Simulation summary

1. amorphous InGaZnO4 (cooled at 270 K/ps), O atom (neighbours Ga at 1.92 Å (which has 4 O), Zn at 2.03 Å (4 O), Zn at 2.07 Å (3 O), In at 2.12 Å (5 O); 2.48 Å from the defect) at an O vacancy (charge 0; the missing O was bonded to 2 In and 1 Zn; nearest metals Zn at 1.7 Å, In at 1.9 Å, In at 2.4 Å, Zn at 2.9 Å and Zn at 3.1 Å), 1 eV broadening, energy scale calibrated to ZnO's measured peak: LAK with a full core hole on r²SCAN geometries (remark: such values missed their lab check; a learned potential made the glass) O K-edge absorption onset at a cross section of 0.25 Mb 531.81 eV, O K-edge XAS centroid (528–548 eV) 538.13 eV, position of the only O K-edge absorption peak 537.5 eV
2. amorphous SiO2 surface bearing 4.1 OH groups per nm², reaction O-H* + MoF6 → O-MoF5* + HF at a full inhibitor layer of trimethoxy(propyl)silane (bound by Si(nPr)(OMe)3 + H* → SiC5H13O2* + CH4O; 2.8 per nm²), 1.45 nm² surface unit cell: r²SCAN+rVV10 (remark: not checked against measurements; one patch of a glass that a learned potential made; the slab has a lower form) TS energy relative to separated reactants 1.70 eV, surface reaction barrier starting from the adsorbed state 2.03 eV, reaction energy with the products still adsorbed, referenced to the separated reactants 1.47 eV, overall reaction energy, separated reactants to separated products 1.16 eV